First-principles data

Within PBE+D3(BJ), CuBiPCl in P3m1 is found to have a cell volume per atom of 21.1 Å^3/atom.
HgMn₅Se₂Te₄ in #156 was studied in PET-OMat-S (machine-learned potential), where its elastic modulus C44 equals 9.98 GPa, its Poisson's ratio (Hill) equals 0.363, its longitudinal sound velocity vl (polycrystalline) equals 3.093 km s⁻¹, its speed of sound (shear waves, polycrystal) equals 1.435 km s⁻¹ and its θD from the mean sound velocity equals 153.4 K.